First-principles data

Formula  Symmetry  System  Theory  Result
Zn4B6O12Te  I-43m  at 300 K  r2SCAN  phonon frequency at 50% of cumulative κ_lat (grain size 100 nm) 128 cm-1; phonon frequency at 90% of cumulative κ_lat (grain size 100 nm) 606 cm-1
Sr4IrZn3  Pmm2, orthorhombic  -  r2SCAN  electric field gradient V_zz at Ir 12.6 ×10²¹ V/m²; EFG asymmetry (Ir) 0.81; magnitude of e²qQ/h at the Ir site 249 MHz; position of the highest-frequency peak in the iridium NQR spectrum 137 MHz